DFT results

| compound | symmetry | method | average QTAIM atomic volume of La [Å³] | average QTAIM atomic volume of Zr [Å³] | average QTAIM atomic volume of Ti [Å³] | average QTAIM atomic volume of Ir [Å³] |
|---|---|---|---|---|---|---|
| La2ZrTiIr2 | Ibam | r2SCAN meta-GGA | 25.0 | 15.5 | 10.8 | 32.9 |